Computed values

Task: estimate the HSE06 hybrid DFT result for the (110) face of ordered Ta$_{2}$W$_{0.5}$Mo$_{2.5}$ (#123) (slab thickness = 6.8 Å) (remark: doubtful: it includes the strain energy of another functional's geometry).
Answer: surface energy γ 3.27 J m-2

Q: What does DFT (PBEsol) give for the (010) surface of CuNbO3 (P-1) (9.0 Å film)?
A: The surface energy γ is 0.70 J m-2.

Q: What does PBEsol+U give for the (001) surface of HoB12 (Fm-3m) (3.7 Å film) (remark: doubtful: the cell isn't fully relaxed)?
A: The surface energy γ is 4.01 J m-2.

Q: What does DFT (PBEsol) give for the (11$\bar{2}$0) face of LaRuSbO$_{6}$ (#149) (slab thickness = 10.5 Å) (remark: doubtful: the cells may be in different spin or electronic states, so their differences needn't come from the stated change)?
A: The surface energy γ is 1.10 J m-2.

Task: estimate the HSE06 hybrid DFT result for the (001) face of AgAl (#227) (slab thickness = 4.0 Å) (remark: doubtful: it includes the strain energy of another functional's geometry).
Answer: surface energy γ 1.00 J m-2

Q: What does r2SCAN meta-GGA give for the (100) surface of Ba2HgSb2 (Cmc21) (9.7 Å film)?
A: The surface energy γ is 0.54 J m-2.

Q: What does WC give for the (11$\bar{2}$0) face of SrRuFeO$_{6}$ (#149) (slab thickness = 10.1 Å) (remark: doubtful: it includes the strain energy of another functional's geometry)?
A: The surface energy γ is 0.69 J m-2.

Task: estimate the r2SCAN meta-GGA result for the (100) face of Rh$_{3}$Sn (#139) (slab thickness = 4.0 Å).
Answer: surface energy γ 1.89 J m-2

Task: estimate the PET-OMat-S (machine-learned potential) result for the (111) face of Rb$_{2}$ReBr$_{6}$ (#225) (slab thickness = 12.1 Å) (remark: not the ground state).
Answer: surface energy γ 0.04 J m-2

Q: What does DFT (PBEsol) give for the (010) face of Zr$_{4}$Co (#72) (slab thickness = 6.3 Å)?
A: The surface energy γ is 1.58 J m-2.

Task: estimate the DFT (PBEsol) result for the (110) surface of YAgCu (I4mm) (7.5 Å film).
Answer: surface energy γ 1.09 J m-2

Task: estimate the r2SCAN meta-GGA result for the (001) face of Zr$_{2}$CoGe (#11) (slab thickness = 20.6 Å).
Answer: surface energy γ 1.77 J m-2

Task: estimate the DFT (PBEsol) result for the (100) face of MgAg$_{2}$SiS$_{4}$ (#121) (slab thickness = 8.2 Å).
Answer: surface energy γ 0.88 J m-2

Task: estimate the DFT (PBEsol) result for the (100) face of Hf$_{2}$TiGa$_{2}$ (#127) (slab thickness = 3.5 Å).
Answer: surface energy γ 2.33 J m-2

Q: What does WC give for the (110) face of Sc$_{2}$TiAs$_{3}$ (#139) (slab thickness = 8.0 Å) (remark: doubtful: it includes the strain energy of another functional's geometry)?
A: The surface energy γ is 0.77 J m-2.

Q: What does PET-MAD-S 1.6 (machine-learned potential) give for the (11-20) surface of RbWCl6 (R-3m) (14.2 Å film)?
A: The surface energy γ is 0.05 J m-2.

Q: What does r2SCAN meta-GGA give for the (110) surface of ZrTa2NbN4 (P4mm) (11.0 Å film)?
A: The surface energy γ is 1.33 J m-2.

Task: estimate the r2SCAN+SOC result for the (001) face of Sc$_{2}$TaNbGe$_{2}$ (#115) (slab thickness = 22.1 Å) (remark: doubtful: it includes the strain energy of another functional's geometry).
Answer: surface energy γ 1.09 J m-2

Task: estimate the DFT (PBEsol) result for the (10$\bar{1}$0) face of ZrNi$_{3}$Zn$_{2}$ (#164) (slab thickness = 3.6 Å).
Answer: surface energy γ 1.93 J m-2

Task: estimate the HISS result for the (11$\bar{2}$0) face of Ca$_{2}$SnTe$_{3}$ (#164) (slab thickness = 13.4 Å) (remark: doubtful: it includes the strain energy of another functional's geometry).
Answer: surface energy γ 0.48 J m-2

Task: estimate the r2SCAN+SOC result for the (11$\bar{2}$0) face of CuTiGe (#186) (slab thickness = 4.1 Å) (remark: doubtful: it includes the strain energy of another functional's geometry).
Answer: surface energy γ 1.56 J m-2

Task: estimate the PET-OMAD-S (machine-learned potential) result for the (100) surface of Ba2AuSe (Cmcm) (11.3 Å film).
Answer: surface energy γ 0.53 J m-2

Task: estimate the N12 result for the (10$\bar{1}$0) face of cesium hexachloroplumbate(IV) (#164) (slab thickness = 18.9 Å).
Answer: surface energy γ 0.04 J m-2

Q: What does PET-OMat-S (machine-learned potential) give for the (110) surface of Sc2RuNi (P4/mmm) (6.7 Å film)?
A: The surface energy γ is 1.64 J m-2.

Task: estimate the HSEsol result for the (110) face of Fe$_{4}$Pt$_{3}$Ni (#123) (slab thickness = 5.6 Å) (remark: doubtful: it includes the strain energy of another functional's geometry).
Answer: surface energy γ 2.37 J m-2

Task: estimate the r2SCAN+rVV10 result for the (11-20) surface of KGeO6I (P312) (10.1 Å film).
Answer: surface energy γ 1.12 J m-2

Task: estimate the TM result for the (001) face of ScGaO$_{3}$ (#15) (slab thickness = 10.6 Å) (remark: doubtful: it includes the strain energy of another functional's geometry).
Answer: surface energy γ 1.48 J m-2

Q: What does DFT-LDA give for the (010) face of Ca$_{2}$CuGe$_{2}$ (#12) (slab thickness = 6.5 Å) (remark: doubtful: it includes the strain energy of another functional's geometry)?
A: The surface energy γ is 1.25 J m-2.

Task: estimate the r2SCAN+SOC result for the (001) face of TiTa$_{2}$W$_{8}$ (#12) (slab thickness = 13.7 Å).
Answer: surface energy γ 3.78 J m-2

Task: estimate the HSE06 hybrid DFT result for the (11-20) surface of InAl3As2Sb2 (R3m) (6.4 Å film).
Answer: surface energy γ 0.64 J m-2

Task: estimate the DFT-LDA result for the (110) face of TiMnPtAl (#216) (slab thickness = 6.3 Å) (remark: doubtful: it includes the strain energy of another functional's geometry).
Answer: surface energy γ 2.72 J m-2

Task: estimate the vdW-DF-cx result for the (010) face of In$_{2}$ZrTe$_{3}$ (#12) (slab thickness = 19.2 Å) (remark: doubtful: it includes the strain energy of another functional's geometry).
Answer: surface energy γ 0.66 J m-2